First-principles data

Q: What does optB88-vdW//r2SCAN+rVV10 give for the reaction Ta(NtBu)(NMe2)3 → Ta(NtBu)(NMe2)2* + NMe2* (Ta(NtBu)(NMe2)3 = (tert-butylimido)tris(dimethylamido)tantalum) at a full inhibitor layer of butanethiol (bound by BuSH → C4H9S* + ½ H2; 6.1 per nm²), less one molecule per cell, on clean (111) surface of copper (1.48 nm² supercell) (remark: not checked against measurements; a surface atom is drawn up, over an unknown barrier; an inhibitor lifts off the surface, over an unknown barrier; an unconfirmed saddle; includes a rearrangement of the surface; the inhibitors move aside, over an unknown barrier)?
A: The transition-state energy relative to the separated reactants is 1.03 eV, the barrier height measured from the adsorbed state is 1.96 eV and the ΔETS = ETS(with inhibitor) − ETS(without inhibitor), best site on each surface is 1.99 eV.

Q: What does transition-state theory on optB88-vdW//r2SCAN+rVV10 give for the reaction EtI → C2H4I* + H* (by C-H scission, with the H going to the surface's N; EtI = iodoethane) on TiN(100) (clean surface) (cell footprint 1.16 nm², gas pressure set to 10 Pa) (remark: r2SCAN+rVV10 missed its lab check on sticking probabilities; a lower path may exist; the product can fall back, so it assumes a further step that takes 1 s; with estimated vibrations)?
A: The log10 of the site-normalized net reaction rate in s⁻¹ at 150 °C, with competing channels neglected is -15.6, the log10 of the site-normalized net reaction rate in s⁻¹ at 250 °C, with competing channels neglected is -15.0, the log10 of the site-normalized net reaction rate in s⁻¹ at 350 °C, with competing channels neglected is -14.6 and the log10 of the site-normalized net reaction rate in s⁻¹ at 450 °C, with competing channels neglected is -14.3.

Q: What does transition-state theory on rev-vdW-DF2//r2SCAN+rVV10 give for the reaction Mo(NMe2)4 → C8H23MoN4* + H* (by C-H scission; Mo(NMe2)4 = tetrakis(dimethylamido)molybdenum) at a full inhibitor layer of butanethiol (bound by BuSH → C4H9S* + ½ H2; 6.1 per nm²) on clean (110) surface of tungsten (cell footprint 1.48 nm², gas pressure set to 10 Pa) (remark: not checked against measurements; from a constrained structure, not a true saddle; with estimated vibrations)?
A: The activation energy for reaction out of the adsorbed state from the Arrhenius equation at 250 °C is 7.70 eV, the log10 of the rate constant from the adsorbed state in s⁻¹ at 250 °C is -65.6 and the log10 of the reactive uptake coefficient at 250 °C is -81.5.

Q: What does transition-state theory on r2SCAN+rVV10 give for the reaction C4H11O2Si* + H2 → C4H12O2Si + H* at a full inhibitor layer of butyltrihydroxysilane (bound by Si(nBu)(OH)3 + H* → SiC4H11O2* + H2O; 2.8 per nm²) on a-SiO2 with a surface OH coverage of 4.1 per nm² (cell footprint 1.45 nm², gas pressure set to 10 Pa) (remark: this method missed its lab check on layers' densities and losses; one patch of a glass that a learned potential made; the slab has a lower form)?
A: The activation energy for reaction out of the adsorbed state from the Arrhenius equation at 250 °C is 2.61 eV, the log10(ν / s⁻¹) of the reaction out of the adsorbed state at 250 °C is 10.3, the log10 of the rate constant from the adsorbed state in s⁻¹ at 250 °C is -14.8, the log10(k_−1/s⁻¹) for the reverse step at 250 °C is -3.3, the Ea for desorption of the gaseous product (Arrhenius, 250 °C) is 1.26 eV and the base-10 logarithm of the Arrhenius A factor for release of the gaseous product from the surface, in s⁻¹, at 250 °C is 19.5.

Q: What does transition-state theory on optB88-vdW//r2SCAN+rVV10 give for bis(cyclopentadienyl)nickel adsorbed on a full inhibitor layer of aniline (bound by aniline → C6H6N* + ½ H2; 1.9 per nm²), less one molecule per cell, on clean (0001) surface of ruthenium (cell footprint 1.57 nm², gas pressure set to 10 Pa) (remark: not checked against measurements; with estimated vibrations)?
A: The log10(θ) at adsorption-desorption equilibrium for the intact molecule, 250 °C, reactions ignored is 0.0.

Q: What does ωB97M-V//r2SCAN+rVV10 give for the reaction O-[C3H9Si]* + GaCl3 → O-GaCl2* + [C3H9Si]Cl at a full inhibitor layer of (dimethylamino)trimethylsilane (bound by SiMe3(NMe2) + H* → SiC3H9* + C2H7N; 2.5 per nm²), less one molecule per cell, on a-HfO2 with a surface OH coverage of 6.7 per nm² (1.19 nm² supercell) (remark: not checked against measurements; one patch of a glass that a learned potential made)?
A: The transition-state energy relative to the separated reactants is 0.29 eV, the reaction energy from the separated reactants to the adsorbed products is -0.47 eV and the energy of the separated products relative to the separated reactants is 0.12 eV.

Task: estimate the transition-state theory on rev-vdW-DF2//r2SCAN+rVV10 result for the reaction MoO2Cl2 → MoOCl2* + O* at a full inhibitor layer of CF3C2H4SH (bound by CF3C2H4SH → C3H4SF3* + ½ H2; 5.9 per nm²), less one molecule per cell, on bare Mo(110) (1.54 nm² cell, gas at 10 Pa) (remark: not checked against measurements; from a constrained structure, not a true saddle; other bonds change too; the inhibitors move aside, over an unknown barrier; the reference layer relaxed to a lower form; the top may be a constrained point on the way into the layer; with estimated vibrations).
Answer: log10 of the site-normalized net reaction rate in s⁻¹ at 250 °C, with competing channels neglected -8.7, log10 of the site-normalized net reaction rate in s⁻¹ at 400 °C, with competing channels neglected -6.9 and log10 of the site-normalized net reaction rate in s⁻¹ at 550 °C, with competing channels neglected -5.6